Computed values

bimolecular oxidative-addition reaction between Rh(CH₂CHCH₂)(CO)₂(g) and HBr(g) producing RhH(CH₂CHCH₂)Br(CO)₂(g) by ωB97X-D3(BJ) → Hirshfeld charge of Rh in the first reactant 0.16 e, internuclear distance of the reacting Br–H bond in the second reactant 1.42 Å, Mayer bond index for the Br-H bond that reacts in the second reactant 0.99, q_Hirshfeld(Br) in reactant 2 -0.10 e
gas-phase reaction of Rh(hfac)(CO)₂ with HI to give RhH(hfac)I(CO)₂, hfac: hexafluoroacetylacetonate by ωB97X-D3(BJ) → Hirshfeld charge of Rh in the first reactant 0.25 e, internuclear distance of the reacting I–H bond in the second reactant 1.61 Å, Mayer bond index for the I-H bond that reacts in the second reactant 0.99, q_Hirshfeld(I) in reactant 2 -0.06 e